Computed values

amorphous indium gallium zinc oxide with an atomic ratio of In:Ga:Zn = 2:3:1, O atom (bonded to 3 Ga; 3.59 Å from the defect) at interstitial H (charge +1; as a hydroxyl; nearest metals Ga at 2.6 Å, Zn at 2.6 Å, Ga at 2.6 Å, Ga at 2.9 Å and Ga at 3.3 Å); DFT (r2SCAN) (remark: not checked against measurements; a learned potential made the glass; without the cell's charged background, about 0.2 eV higher per unit of positive charge; with the core hole its sign may differ); initial-state O 1s core-level binding energy shift relative to the O average in the defect-free film 0.82 eV; initial-state ΔBE(O 1s) vs. the same atom without the defect 0.02 eV
gas-phase dissociative electron attachment e⁻ + Ga(CH2Ph)Cl2 → Ga(CH2Ph)Cl + Cl⁻; r2SCAN-D4//ωB97X-D3(BJ) (remark: not checked against measurements); thermochemical threshold Eth(0 K) 0.65 eV
the gas-phase ion-pair formation e⁻ + SiHF2 → SiHF⁺ + F⁻ + e⁻; B2GP-PLYP-D3(BJ)//ωB97X-D3(BJ) (remark: not checked against measurements); thermochemical threshold Eth(0 K) 11.21 eV
gas-phase reaction BiCl3 + HF → BiFCl2 + HCl; transition-state theory on ωB97M(2)//PBE0-D3(BJ) (remark: not checked against measurements; the barrier from the reactants' complex may be much higher); decadic logarithm of the rate per molecule (s⁻¹) at T = 200 °C with 100 Pa of the co-reactant -1.5; decadic logarithm of the rate per molecule (s⁻¹) at T = 300 °C with 100 Pa of the co-reactant -0.7; decadic logarithm of the rate per molecule (s⁻¹) at T = 400 °C with 100 Pa of the co-reactant -0.1